Computed values

When SmNiGa4 (space group Cmcm) is calculated with DFT (r2SCAN), the electric field gradient (EFG) Vzz at nickel nuclei is -1.71 ×10²¹ V/m², the asymmetry parameter of the electric field gradient at Ni is 0.10, the magnitude of e²qQ/h at the Ni site is 6.69 MHz and the highest nuclear quadrupole resonance frequency of nickel is 3.35 MHz.
We ran DFT (r2SCAN) on Ni2In-type dicobalt germanide and found that its electric field gradient (EFG) Vzz at germanium nuclei is 5.52 ×10²¹ V/m², its asymmetry parameter of the electric field gradient at Ge is 0.97, its magnitude of e²qQ/h at the Ge site is 26.2 MHz and its highest nuclear quadrupole resonance frequency of germanium is 4.01 MHz.
When AcAgTeSe (space group R-3m) is calculated with r2SCAN+rVV10, the electric field gradient (EFG) Vzz at selenium nuclei is 0.62 ×10²¹ V/m² and the asymmetry parameter of the electric field gradient at Se is 0.00.
We ran DFT (r2SCAN) on RaZr(AsO4)2 (space group C2/m) and found that its electric field gradient (EFG) Vzz at arsenic nuclei is -6.73 ×10²¹ V/m², its asymmetry parameter of the electric field gradient at As is 0.01, its magnitude of e²qQ/h at the As site is 50.6 MHz and its highest nuclear quadrupole resonance frequency of arsenic is 25.3 MHz.
When B6 Y1 Zr2 (space group P6/mmm, No. 191) is calculated with DFT (r2SCAN), the electric field gradient (EFG) Vzz at yttrium nuclei is 1.62 ×10²¹ V/m², the asymmetry parameter of the electric field gradient at Y is 0.00, the electric field gradient (EFG) Vzz at zirconium nuclei is 3.88 ×10²¹ V/m², the asymmetry parameter of the electric field gradient at Zr is 0.00, the magnitude of e²qQ/h at the Zr site is 16.5 MHz and the highest nuclear quadrupole resonance frequency of zirconium is 4.96 MHz.
We ran DFT (r2SCAN) on Ge1 N2 O1 Si1 (space group P2_1, No. 4) and found that its electric field gradient (EFG) Vzz at germanium nuclei is 2.97 ×10²¹ V/m², its asymmetry parameter of the electric field gradient at Ge is 0.47, its magnitude of e²qQ/h at the Ge site is 14.1 MHz, its highest nuclear quadrupole resonance frequency of germanium is 2.31 MHz, its electric field gradient (EFG) Vzz at silicon nuclei is -0.69 ×10²¹ V/m² and its asymmetry parameter of the electric field gradient at Si is 0.17.
When As2 Ba1 Cu2 Sr1 (space group P-3m1, No. 164) is calculated with DFT (r2SCAN), the electric field gradient (EFG) Vzz at barium nuclei is -7.82 ×10²¹ V/m², the asymmetry parameter of the electric field gradient at Ba is 0.00, the magnitude of e²qQ/h at the Ba site is 44.6 MHz, the highest nuclear quadrupole resonance frequency of barium is 22.3 MHz, the electric field gradient (EFG) Vzz at strontium nuclei is -1.66 ×10²¹ V/m² and the asymmetry parameter of the electric field gradient at Sr is 0.00.
We ran DFT (r2SCAN) on Al5 Bi1 Sr5 (space group P-6m2, No. 187) and found that its electric field gradient (EFG) Vzz at bismuth nuclei is -3.62 ×10²¹ V/m², its asymmetry parameter of the electric field gradient at Bi is 0.00, its magnitude of e²qQ/h at the Bi site is 36.9 MHz and its highest nuclear quadrupole resonance frequency of bismuth is 6.15 MHz.
We ran r2SCAN+rVV10 on C4H5CdN2O4P (space group P2_1/c, No. 14) and found that its electric field gradient (EFG) Vzz at cadmium nuclei is 4.47 ×10²¹ V/m², its asymmetry parameter of the electric field gradient at Cd is 0.81, its electric field gradient (EFG) Vzz at phosphorus nuclei is 1.74 ×10²¹ V/m² and its asymmetry parameter of the electric field gradient at P is 0.45.
When C12H14Cl4N2O2U (space group P-1, No. 2) is calculated with r2SCAN+rVV10, the electric field gradient (EFG) Vzz at nitrogen nuclei is 1.68 ×10²¹ V/m², the asymmetry parameter of the electric field gradient at N is 0.73, the magnitude of e²qQ/h at the N site is 0.832 MHz, the highest nuclear quadrupole resonance frequency of nitrogen is 0.776 MHz, the electric field gradient (EFG) Vzz at uranium nuclei is 74.3 ×10²¹ V/m² and the asymmetry parameter of the electric field gradient at U is 0.16.
We ran r2SCAN+U+rVV10 on Br2 Mn1 O2 Sn2 (space group C2/m, No. 12) and found that its electric field gradient (EFG) Vzz at oxygen nuclei is -1.78 ×10²¹ V/m², its asymmetry parameter of the electric field gradient at O is 0.64, its magnitude of e²qQ/h at the O site is 1.10 MHz, its highest nuclear quadrupole resonance frequency of oxygen is 0.310 MHz, its electric field gradient (EFG) Vzz at bromine nuclei is 5.88 ×10²¹ V/m² and its asymmetry parameter of the electric field gradient at Br is 0.09.
When BaMg9Ga2 (space group I41/amd) is calculated with DFT (r2SCAN), the electric field gradient (EFG) Vzz at barium nuclei is -2.62 ×10²¹ V/m², the asymmetry parameter of the electric field gradient at Ba is 0.00, the magnitude of e²qQ/h at the Ba site is 14.9 MHz, the highest nuclear quadrupole resonance frequency of barium is 7.47 MHz, the electric field gradient (EFG) Vzz at gallium nuclei is -3.21 ×10²¹ V/m² and the asymmetry parameter of the electric field gradient at Ga is 0.38.
When Cd1 Cl8 Pb1 Sr2 (space group P2/m, No. 10) is calculated with r2SCAN+rVV10, the electric field gradient (EFG) Vzz at strontium nuclei is 2.01 ×10²¹ V/m², the asymmetry parameter of the electric field gradient at Sr is 0.43, the magnitude of e²qQ/h at the Sr site is 14.8 MHz, the highest nuclear quadrupole resonance frequency of strontium is 2.43 MHz, the electric field gradient (EFG) Vzz at lead nuclei is 10.8 ×10²¹ V/m² and the asymmetry parameter of the electric field gradient at Pb is 0.12.
We ran DFT (r2SCAN) on VRh8Pt2 (space group P-1) and found that its electric field gradient (EFG) Vzz at vanadium nuclei is -0.41 ×10²¹ V/m², its asymmetry parameter of the electric field gradient at V is 0.66, its magnitude of e²qQ/h at the V site is 0.522 MHz and its highest nuclear quadrupole resonance frequency of vanadium is 0.107 MHz.
We ran DFT (r2SCAN) on In6 Mg5 Pd1 (space group Immm, No. 71) and found that its electric field gradient (EFG) Vzz at palladium nuclei is -2.09 ×10²¹ V/m², its asymmetry parameter of the electric field gradient at Pd is 0.05, its magnitude of e²qQ/h at the Pd site is 33.4 MHz and its highest nuclear quadrupole resonance frequency of palladium is 10.0 MHz.
We ran DFT (r2SCAN) on As1 Lu1 P4 (space group P2_1/m, No. 11) and found that its electric field gradient (EFG) Vzz at lutetium nuclei is 12.7 ×10²¹ V/m², its asymmetry parameter of the electric field gradient at Lu is 0.06, its magnitude of e²qQ/h at the Lu site is 1070 MHz, its highest nuclear quadrupole resonance frequency of lutetium is 229 MHz, its electric field gradient (EFG) Vzz at arsenic nuclei is -27.5 ×10²¹ V/m² and its asymmetry parameter of the electric field gradient at As is 0.28.